First-principles data

mBEEF predicts that Zr2Ag2AlGa (P-6m2) (remark: doubtful: it includes the strain energy of another functional's geometry) has an alloy formation enthalpy from the P-6m2 parent compounds ZrAgAl and ZrAgGa of -1.238 meV atom⁻¹.